{"compound": "cubic Cu4ICl3", "space_group": "P-43m", "system": "(111)-plane biaxial strain: -2%", "method": "PBEsol", "V/N [Å3/atom]": 20}
{"compound": "trigonal AlB3N3As", "space_group": "P3m1", "method": "r2SCAN+D3(BJ)", "V/N [Å3/atom]": 11}